| crystal | symmetry | case | theory | remark | result |
|---|---|---|---|---|---|
| surface reaction Ru(CO)2_ads → Ru(CO)_ads + CO_ads at the Al/Ru-terminated (110) surface of RuAl | - | - | harmonic transition-state theory on RPBE//rev-vdW-DF2 | - | log10 of the rate constant of the forward reaction in s⁻¹ at 200 °C 11.2; log10 of the rate constant of the forward reaction in s⁻¹ at 300 °C 11.6; log10 of the rate constant of the forward reaction in s⁻¹ at 400 °C 11.9; log10 of the reverse rate constant in s⁻¹ at 300 °C, per site at unit coverages 11.5 |
| thermal ALD of NiSi on Ni/Si-terminated NiSi(010) (axes b < a < c) from Ni(CH2CHCH2)2, then SiH2Cl2 | - | doses: 10 Pa for 2 s then 100 Pa for 10 s, with 5 s purges | a mean-field microkinetic model on r2SCAN+rVV10//rev-vdW-DF2 (worse than guessing on published processes) | this model missed its lab check; growth from the precursor alone may be false; the precursor already loosens a ligand as it lands; the model has no sink for the precursor's carbon, so any that stays limits growth; saturation is unsure, as dense layers rebuild the surface; no growth of NiSi, with solid C favoured; that may be false, as this functional puts deposition too far uphill | net growth per cycle of nickel at a deposition temperature of 100 °C 0.00 atoms/nm²; net growth per cycle of silicon at a deposition temperature of 100 °C 0.00 atoms/nm²; net growth per cycle of nickel at a deposition temperature of 200 °C 0.15 atoms/nm²; net growth per cycle of silicon at a deposition temperature of 200 °C 0.15 atoms/nm² |
| borophosphosilicate glass (BPSG) with 3 B and 2 P atoms per 14 Si atoms (Si28B6P4O75 cell) | - | reaction Si-O + CH3OH → Si-OCH3 + H-O of one molecule with one Si-O bond, at one 1.63 Å bond selected for a low transition-state energy, attacked Si coordinated by 4 O, leaving O by 1 P and 1 Si, Si–O–P angle 151° | transition-state theory on r2SCAN+rVV10 | not checked against measurements; the glass is a bond-switching model; rough, as the saddle's unstable mode wasn't resolved; no tunnelling or back reaction | log10 of the frequency factor in s⁻¹ at 900 °C, zero-point term included 12.3 |
| amorphous In-Ga-Zn oxide (In:Ga:Zn = 1:1:4) | - | O atom (bonded to 1 In and 4 Zn; 3.12 Å from the defect) at an O vacancy with one H 3.8 Å away (charge -1; as H on metal; the missing O was bonded to 1 In, 1 Ga and 2 Zn; the metals nearest to the vacant site are Zn at 1.6 Å, In at 1.6 Å, Zn at 2.1 Å, Zn at 2.4 Å and Ga at 2.9 Å) | DFT (r2SCAN) | such values missed their lab check; a learned potential made the glass; it may ionize in a larger cell; metals trap two of the electrons, and in HSE06 such forms are almost never as stable as charge +1 | ¹⁷O quadrupole coupling constant (C_Q) -2.50 MHz; asymmetry ηQ of the quadrupole coupling tensor 0.26 |
| Mn at the symmetric Σ9 (114)[1-10] tilt GB in Cu (fcc) | - | occupying Cu lattice sites, 0.92 solutes per nm² | LDA + Landauer transport | the same calculation in r2SCAN missed its lab check on pure metals' clean boundaries; a lower structure may exist; what a magnetic solute adds depends strongly on the functional; may not be converged | RA_↑ 0.238 fΩ m²; RA of the spin-down channel alone 0.403 fΩ m² |
| elementary step HCOOH(ad) → COOH(ad) + H(ad) on acac-modified Mo(321) (ligand density 1.8 nm⁻²) | - | 1.67 nm² cell, acac: acetylacetonate | rev-vdW-DF2 | this method missed its lab check on clean surfaces' barriers; the layer has a lower arrangement that the search missed; the clean surface's cell may differ in width | TS energy shift, covered minus clean surface, gas-referenced -0.08 eV |
| non-crystalline In–Ga–Zn oxide with [In]:[Ga]:[Zn] = 10:1:1 | - | O atom (bonded to 2 In, 1 Ga and 1 Zn; 3.11 Å from the defect) at an O vacancy holding two H (charge 0; as two H on metals; the missing O was bonded to 3 In and 1 Ga; nearest metals Ga at 1.8 Å, In at 2.3 Å, In at 2.4 Å, In at 2.5 Å and In at 3.6 Å) | DFT (r2SCAN) | not checked against measurements; a learned potential made the glass; includes a lasting rearrangement of the glass; with the core hole its sign may differ | initial-state contribution to the O 1s binding energy shift from the average over O atoms in the defect-free film 0.59 eV; O 1s binding energy shift without final-state effects, relative to the same atom in the absence of the defect -0.39 eV |
| orthorhombic iridium monosilicide | Pnma | sodium-for-silicon substitution | RPBE on r2SCAN geometries | not checked against measurements; may not be converged with the cell's size | heat of solution of sodium (references: bulk Na and bulk Si) 3.61 eV |
| (111)-oriented BaTiO3/BaSnO3 perovskite superlattice | - | repeat unit of 2 + 2 cation layers, cell fully relaxed in R-3m, pseudocubic a, b, c from shortest to longest | PBEsol on r2SCAN+rVV10 geometries | not checked against measurements; its symmetry isn't settled | avg. Sn Born effective charge (BEC, aa component) 4.90 e; bb component of the Born effective charge tensor averaged over Sn sites 4.90 e; average c-axis Born charge of tin 4.90 e; avg. O Born effective charge (BEC, aa component) -2.83 e; bb component of the Born effective charge tensor averaged over O sites -2.83 e; average c-axis Born charge of oxygen -2.83 e |
| gaseous Al(NEt2) | - | name: (diethylamido)aluminium | G0W0@ωB97X-D3(BJ)//ωB97X-D3(BJ) | - | binding energy of occupied level 1, counted from the highest, with levels of like energy grouped 8.0 eV |
| Si(100)(2×1) with 0.5 ML OH and 0.5 ML H paired on each dimer, with OH confined to one side of the row | - | F atom (in F2Si; bonded to Si; one of 2 alike) of reacted SiF2 (turned into F2HOSi (with OH from the slab, on Si)), 0.85 nm⁻² coverage | r2SCAN on r2SCAN+rVV10 geometries | the surface is metastable, as it has a lower form; other products may be lower | F Bader charge (ground state) -0.85 e; net Bader charge of the core-ionized fluorine atom, core-hole charge included -0.04 e; Bader electrons gained by the adsorbate upon core-hole creation (overestimates the charge transfer) 0.59; highest minus lowest initial-state F 1s core-level shift (CLS) among like atoms 0.27 eV |
| polar orthorhombic (Pca21) Hf0.5Zr0.5O2 with Sc on 6.25% of the cation sites and Cl on 3.12% of the anion sites | - | zero stress, single Hf15Zr15Sc2O62Cl2 SQS, single domain, axis 1 ∥ long axis, axis 3 ∥ P (fluorite reference) | DFT (LDA) | not checked against measurements | elastic tensor component C44 85 GPa; elastic tensor component C55 92 GPa; elastic tensor component C66 128 GPa |
| reaction Ir(CH2CH)(acac)* → Ir(acac)* + CH2CH* on Ir(100) | - | acac: acetylacetonate | r2SCAN+rVV10//rev-vdW-DF2 | the same calculation in rev-vdW-DF2 missed its lab check | activation energy from the adsorbed reactant 0.78 eV |
| hydroxyl-covered monoclinic HfO2(-111) with OH densities of 2.3 nm⁻² (terminal) and 2.3 nm⁻² (bridging) | - | C atom (bonded to 3 H and C; one of 4 alike) of intact adsorbed SiH2(NEt2)2, 0.57 nm⁻² coverage | HSE06 ΔSCF on r2SCAN+rVV10 geometries | not checked against measurements | C 1s binding energy shift vs. C bonded to 3 H and C in gas-phase BDEAS -0.71 eV |
| amorphous indium zinc oxide with an atomic In:Zn ratio of 5:1 | - | O atom (bonded to 3 In; 3.46 Å from the defect) at an O vacancy holding two H (charge 0; as two H on metals; the missing O was bonded to 3 In; nearest metals In at 2.0 Å, In at 2.1 Å, In at 2.2 Å, In at 3.3 Å and Zn at 3.3 Å) | DFT (r2SCAN) | such values missed their lab check; a learned potential made the glass | ¹⁷O quadrupole coupling constant (C_Q) 3.55 MHz; asymmetry ηQ of the quadrupole coupling tensor 0.48 |
| Ru | P63/mmc | Mn-Mn pair (Mn on Ru's site), 96-site supercell, 2.71 Å apart, on lattice sites 2.71 Å apart, sharing 4 host neighbours, antiparallel moments | DFT (r2SCAN) | - | relaxation volume difference ΔΩ_rel (pair minus sum of isolated defects) 0.1 Å^3; largest displacement among the host lattice atoms 0.02 angstrom; QTAIM atomic charge q(Mn) 0.65 e; minimum Mn-Ru distance 2.64 angstrom; off-centre shift of manganese relative to its lattice site 0.01 angstrom |
| rutile tin dioxide | - | interstitial oxygen, total magnetization (μB): 1 for q = +1, 0 for q = 0 | DD-r2SCAN | - | ΔQ (+1/0) 4.17 amu^½ Å; maximum atomic displacement between charge states +1 and 0 0.28 angstrom |
| single Fe adatom at a close-packed step on the Rh(100) surface | - | - | r2SCAN+rVV10 | this method missed its lab check on metal adatoms; the program warned about an electronic state; the slab's magnetism may be an artefact | adsorption energy at the step foot, relative to the free atom (negative = bound) -5.311 eV |
| SnS-type monolayer of Sn2SSe (Sn and S above, Sn and Se below) | - | displacement switched to the zigzag direction, polar lattice kept | DFT (r2SCAN) | not checked against measurements | E_tot w.r.t. the polar form 206.27 meV per 4-atom cell |
| corundum (aluminum oxide) | - | carbon–carbon defect pair (C_Al–C_O), charge 0, C1 symmetry, local vibrational mode: the 3rd highest of 3 | HSE06 at r2SCAN's lattice | its lab check passed, but had no case like this | vibrational frequency in the harmonic approximation 1007 cm⁻¹ |
| zinc-blende AlAs | F-43m | C on As's site next to a vacancy of As, charge 0, Cs symmetry, local vibrational mode: the 3rd highest of 11 found about its light atoms, mainly a stretch of Al-C | HSE06 at r2SCAN's lattice | the defect has a further local mode, which wasn't calculated | ω_harm (64-site cell, 1 k-point) 579 cm⁻¹ |
| aqueous conversion of [Ga(C6H19N4)(OH)(H2O)2]³⁺ (octahedral, singlet, ligand bound by 3 amine N, protonated at amine N) to [Ga(C6H18N4)(H2O)2]³⁺ (octahedral, singlet, ligand bound by 4 amine N) | - | balanced by liquid water; ligand, in any protonation state: triethylenetetramine | r2SCAN-D4/SMD//B3LYP-D4 with no outer waters | not checked against measurements | ΔG⦵ at 25 °C 7.7 kJ/mol |
| bare InP(110) surface | - | etch step *PH2 + *PH → *P + PH3(g) (PH3 forming from PH2 and a neighbouring PH; once the site has reacted with 3 HBr), A = 1.47 nm² per surface cell | HSE06-D3(BJ)//r2SCAN+rVV10 | not checked against measurements; the initial surface may have a lower form; the reference surface relaxed to a lower form | surface reaction energy before product desorption 0.67 eV |
| cubic rhodium aluminide | Pm-3m | germanium-for-aluminum substitution | PBEsol on r2SCAN geometries | not checked against measurements | heat of solution of germanium (references: bulk Ge and bulk Al) 1.63 eV |
| gaseous InMe3(thf) | - | name: trimethyl(tetrahydrofuran)indium | G0W0@ωB97X-D3(BJ)//ωB97X-D3(BJ) | not checked against measurements | binding energy of occupied level 14, counted from the highest, with levels of like energy grouped 17.7 eV; binding energy of occupied level 15, counted from the highest, with levels of like energy grouped 20.2 eV; binding energy of occupied level 16, counted from the highest, with levels of like energy grouped 20.5 eV; binding energy of occupied level 17, counted from the highest, with levels of like energy grouped 20.7 eV; binding energy of occupied level 18, counted from the highest, with levels of like energy grouped 21.2 eV; binding energy of occupied level 19, counted from the highest, with levels of like energy grouped 22.8 eV |
| h-BN | P63/mmc | B on N's site, net spin 0 μB at charge 0 and 1 μB at charge -1 | r2SCAN + one-dimensional multiphonon theory with HSE06 coupling | other routes probably dominate; depends on where the coupling is taken; such values missed their lab check badly, and real capture can be far faster | electron capture cross-section σn at room temperature via direct multiphonon emission, defect charge q = 0 before capture 1.4e-22 cm² |
| AlN in the flat-layer P6_3/mmc-type hexagonal structure (planarity imposed), with Zn on 8.33% and Sn on 8.33% of cation sites | - | no applied stress, one SQS realization with cell contents Al40Zn4Sn4N48 | r2SCAN+rVV10 | not checked against measurements | energy relative to the wurtzite-type (B4) structure 259.8 meV per formula unit |
| B diffusion along the coincidence interface of Cu(111) with β-Si3N4(0001) | - | matched at 9:1 surface cells, rotated by 0°, Si3N4 strained by -0.3% and -0.3% | RPBE | the same calculation in r2SCAN missed its lab check; an idealized interface | segregation energy relative to the most stable site in bulk Cu (negative = favourable) -0.89 eV |
| AlN in the sodium chloride structure with Mg occupying 6.25% of the cation positions and 2.08% of the N positions left vacant to balance the charge | - | no applied stress, one SQS realization with cell contents Al45Mg3N47 | r2SCAN+rVV10 | - | average volume per cation 16.70 Å^3 |
| amorphous gallium zinc oxide with an atomic Ga:Zn ratio of 1:2 | - | O atom (bonded to 1 Ga and 2 Zn at 1.81 to 1.93 Å) (the higher in coupling of 2 such), sample 7, generated by quenching, no defect introduced | r2SCAN with semicore states | such values missed their lab check; a learned potential made the glass | ¹⁷O quadrupole coupling constant (C_Q) 4.91 MHz |
| the reaction SiH3CH3* → CH3* + SiH3* on Co/Si-terminated CoSi(100) precovered with 3.2 Me-amd per nm² | - | 1.56 nm² cell, Me-amd: N,N'-dimethylacetamidinate | r2SCAN+rVV10//rev-vdW-DF2 | not checked against measurements; it may split as it lands; the layer has a lower arrangement that the search missed; the slab's lower magnetic state isn't used | energy change of the surface reaction, each species adsorbed on its own -0.14 eV |
| bare (100) face of diamond, reconstructed 2×1 with symmetric dimers | - | C atom (bonded to 3 H and C; C-C 1.49 Å) of intact adsorbed acetylacetone (enol), 0.99 nm⁻² coverage | r2SCAN ΔSCF on r2SCAN+rVV10 geometries | not checked against measurements; at best metastable, as a reacted form is lower | carbon 1s core-electron binding energy shift (ΔCEBE) relative to the C site bonded to 3 H and one C in gaseous H(acac), 1.49 Å from its non-hydrogen neighbor -0.83 eV; initial-state part of the C 1s shift (relative to C bonded to 3 H and C in gaseous Hacac, 1.49 Å from its heavy neighbour) 0.55 eV; final-state (screening) part of the C 1s shift (relative to C bonded to 3 H and C in gaseous Hacac, 1.49 Å from its heavy neighbour) -1.38 eV |